DFT results

Task: estimate the DFT-r2SCAN result for TaLaN<sub>2</sub>O [Fmmm, #69] (+2% uniaxial strain along [010], other dimensions held).
Answer: average nearest-neighbour interatomic distance 2.157 Å, shortest Ta nearest-neighbour distance 2.038 Å and longest Ta bond length in the first coordination shell 2.098 Å

Q: What does DFT-PBE give for a sheet of PbSe?
A: The average nearest-neighbour interatomic distance is 2.816 Å, the z<sub>max</sub> − z<sub>min</sub> of the atomic positions is 1.550 Å, the lattice constant a is 4.071 Å and the Pb-site bond length averaged over the 3 nearest neighbours is 2.816 Å.

Task: estimate the DFT-PBEsol result for AlIrTa<sub>2</sub> [Pmmm, #47] (on the lattice of Ta2CuAl).
Answer: average nearest-neighbour interatomic distance 2.750 Å and Ir-site bond length averaged over the 12 nearest neighbours 2.792 Å

Task: estimate the DFT-PBE result for a free-standing 2D crystal of MnSSe.
Answer: average nearest-neighbour interatomic distance 2.379 Å, z<sub>max</sub> − z<sub>min</sub> of the atomic positions 2.758 Å, lattice constant a 3.402 Å and Mn-site bond length averaged over the 6 nearest neighbours 2.402 Å

Q: What does DFT-r2SCAN give for TaTiBa<sub>2</sub>O<sub>6</sub> [P4/mmm, #123] (+2.4% uniaxial strain along [001], other dimensions held)?
A: The average nearest-neighbour interatomic distance is 2.186 Å, the shortest O nearest-neighbour distance is 2.026 Å and the longest O bond length in the first coordination shell is 2.129 Å.

Q: What does DFT-r2SCAN give for V<sub>2</sub>ZrHfSi<sub>4</sub> [Pmm2, #25] (on the lattice of HfZrTi2Si4)?
A: The average nearest-neighbour interatomic distance is 2.583 Å and the V-site bond length averaged over the 10 nearest neighbours is 2.728 Å.

Q: What does DFT-PBE give for ordered Ga<sub>0.8</sub>Al<sub>0.2</sub>As [Cm, #8] (+2% uniaxial strain along [010], other dimensions held)?
A: The average nearest-neighbour interatomic distance is 2.501 Å, the shortest Al nearest-neighbour distance is 2.491 Å and the longest Al bond length in the first coordination shell is 2.509 Å.

Task: estimate the DFT (LDA) result for SiO<sub>2</sub> [I-42d, #122] (remark: doubtful).
Answer: average nearest-neighbour interatomic distance 1.608 Å

Task: estimate the DFT-PBEsol result for Al<sub>2</sub>CuPt [P2<sub>1</sub>, #4] (+3.6% shear strain between [100] and [010]).
Answer: average nearest-neighbour interatomic distance 2.526 Å, shortest Cu nearest-neighbour distance 2.515 Å and longest Cu bond length in the first coordination shell 3.098 Å

Task: estimate the DFT-PBE result for ordered Mg<sub>0.5</sub>Zn<sub>0.5</sub>O [Pmn2<sub>1</sub>, #31] (-2.4% uniaxial strain along [001], other dimensions held).
Answer: average nearest-neighbour interatomic distance 1.977 Å, shortest O nearest-neighbour distance 1.966 Å and longest O bond length in the first coordination shell 1.999 Å

Q: What does DFT-PBE give for MnSnN2 [C2/m] (+2.4% biaxial strain in the (010) plane, other dimensions held)?
A: The average nearest-neighbour interatomic distance is 2.295 Å, the shortest N nearest-neighbour distance is 2.272 Å and the longest N bond length in the first coordination shell is 2.366 Å.

Task: estimate the DFT-PBEsol result for PtPd2NiSi4 [Pm] (+1.5% biaxial strain in the (001) plane, other dimensions held).
Answer: average nearest-neighbour interatomic distance 2.390 Å, shortest Si nearest-neighbour distance 2.361 Å and longest Si bond length in the first coordination shell 2.896 Å

Q: What does DFT-PBEsol give for K<sub>2</sub>Sb<sub>2</sub>Al<sub>2</sub>O<sub>7</sub> [P-3m1, #164] (+1.2% shear strain between [1-100] and [0001])?
A: The average nearest-neighbour interatomic distance is 1.958 Å, the shortest K nearest-neighbour distance is 2.868 Å and the longest K bond length in the first coordination shell is 2.993 Å.

Task: estimate the DFT-PBEsol result for Nb<sub>2</sub>C [P-3m1, #164] (+2.4% biaxial strain in the (0001) plane, other dimensions held).
Answer: average nearest-neighbour interatomic distance 2.207 Å, shortest Nb nearest-neighbour distance 2.207 Å and longest Nb bond length in the first coordination shell 2.207 Å

Q: What does r2SCAN+rVV10 give for Mo<sub>2</sub>WNbSe<sub>8</sub> [P-6m2, #187] (+1.5% uniaxial strain along [1-100], other dimensions held)?
A: The average nearest-neighbour interatomic distance is 2.552 Å, the shortest Mo nearest-neighbour distance is 2.541 Å and the longest Mo bond length in the first coordination shell is 2.553 Å.

Task: estimate the DFT-PBEsol result for a free-standing 2D crystal of MoTe<sub>2</sub> (-1.5% biaxial strain in its plane).
Answer: average nearest-neighbour interatomic distance 2.704 Å, z<sub>max</sub> − z<sub>min</sub> of the atomic positions 4.137 Å, shortest Te nearest-neighbour distance 2.670 Å and longest Te bond length in the first coordination shell 2.779 Å

Q: What does DFT-PBEsol give for a free-standing 2D crystal of SnSb<sub>2</sub>Te<sub>4</sub>?
A: The average nearest-neighbour interatomic distance is 3.042 Å, the z<sub>max</sub> − z<sub>min</sub> of the atomic positions is 11.02 Å, the lattice constant a is 4.294 Å and the Sb-site bond length averaged over the 6 nearest neighbours is 3.070 Å.

Q: What does DFT-PBE give for CdCu<sub>2</sub>SiO<sub>4</sub> [P-3m1, #164] (on the lattice of Cu2ZnSiO4)?
A: The average nearest-neighbour interatomic distance is 1.858 Å and the Cd-site bond length averaged over the 6 nearest neighbours is 2.196 Å.

Task: estimate the PBE+D3(BJ) result for BiVS4 [P-6m2] (+2.4% uniaxial strain along [11-20], other dimensions held).
Answer: average nearest-neighbour interatomic distance 2.569 Å, shortest S nearest-neighbour distance 2.421 Å and longest S bond length in the first coordination shell 2.725 Å

Q: What does DFT-PBE give for GaSb [P6<sub>3</sub>mc, #186] (on the lattice of InSb)?
A: The average nearest-neighbour interatomic distance is 2.857 Å and the Ga-site bond length averaged over the 4 nearest neighbours is 2.862 Å.

Task: estimate the DFT-PBEsol result for a free-standing 2D crystal of PbMgO<sub>2</sub> (-3% biaxial strain in its plane).
Answer: average nearest-neighbour interatomic distance 2.040 Å, z<sub>max</sub> − z<sub>min</sub> of the atomic positions 1.650 Å, shortest O nearest-neighbour distance 1.958 Å and longest O bond length in the first coordination shell 1.958 Å

Task: estimate the DFT-r2SCAN result for CrMoO<sub>6</sub> [Amm2, #38] (+1.5% biaxial strain in the (001) plane, other dimensions held).
Answer: average nearest-neighbour interatomic distance 1.690 Å, shortest Cr nearest-neighbour distance 1.592 Å and longest Cr bond length in the first coordination shell 1.786 Å

Q: What does DFT-PBEsol give for a free-standing 2D crystal of ordered Cd<sub>0.5</sub>Zn<sub>0.5</sub>Cl<sub>2</sub> (on the lattice of MgZnCl4)?
A: The average nearest-neighbour interatomic distance is 2.465 Å, the z<sub>max</sub> − z<sub>min</sub> of the atomic positions is 2.956 Å and the Cd-site bond length averaged over the 6 nearest neighbours is 2.579 Å.

Q: What does DFT-PBE give for HfO<sub>2</sub> [P4<sub>2</sub>/mnm, #136] (on the lattice of RuO2)?
A: The average nearest-neighbour interatomic distance is 1.953 Å and the Hf-site bond length averaged over the 6 nearest neighbours is 1.982 Å.